Calculated properties

reaction Ru(EtCp)* → Ru* + (EtCp)* on Ru(0001)
functional: optB88-vdW//rev-vdW-DF2
remark: this method puts whole depositions too far uphill
ΔE of reaction with adsorbates at infinite separation: 0.14 eV

Mo(CH2CHCH2)* + O* → Mo(CH2CHCH)* + OH* step on the (110) surface of Mo
functional: r2SCAN+rVV10//rev-vdW-DF2
remark: this method puts whole depositions too far uphill
ΔE of reaction with adsorbates at infinite separation: 0.88 eV